formula  space group  case  theory  remark  result
rhombohedral K₃CuC₄N₄  R3c  Liᵢ⁰ defect, 24-atom cell  LDA  -  theoretical widest band gap in the vicinity of the Fermi level 2.843 eV; theoretical HOMO-LUMO gap 0.069 eV
monoclinic MgCoF₅  C2/c  -  r²SCAN0  not the ground state  theoretical widest band gap in the vicinity of the Fermi level 5.476 eV; theoretical HOMO-LUMO gap 5.476 eV; maximum local spin moment 3.360 μ_B
monoclinic CaV₂O₅  P2₁/m  Hf_{Ca} defect, 1 in 4  rMS-RPBEl  doubtful: the result may have an error that comes from the set-up or the analysis  theoretical widest band gap in the vicinity of the Fermi level 0.313 eV
tetragonal Ba₂Ca₂SbBiS  I4mm  Se_{S} defect, 1 in 5  HISS  -  theoretical widest band gap in the vicinity of the Fermi level 1.226 eV; theoretical HOMO-LUMO gap 1.226 eV
monoclinic Sb₂AsS₂  C2/m  Ca_{Sb} defect (3-fold site), 1 in 12  HSE06+D3(BJ)  -  theoretical widest band gap in the vicinity of the Fermi level 0.705 eV; theoretical HOMO-LUMO gap 0.000 eV
monoclinic Si₂S₃Se  Cm  As_{S} defect (site 2 of 3), 1 in 24  PBE0  -  theoretical widest band gap in the vicinity of the Fermi level 2.449 eV; theoretical HOMO-LUMO gap 2.449 eV; total magnetic moment per cell 1 μ_B; maximum local spin moment 0.374 μ_B
rhombohedral ReCl₃  R3̄m  -  HSE06  doubtful: a missing or small moment may come from starting with too little spin, or none  theoretical widest band gap in the vicinity of the Fermi level 1.518 eV; theoretical HOMO-LUMO gap 1.518 eV
orthorhombic HgP₂  Pna2₁  Cd_{Hg} defect, 6.25% Cd  HSE06  -  theoretical widest band gap in the vicinity of the Fermi level 1.932 eV; theoretical HOMO-LUMO gap 1.932 eV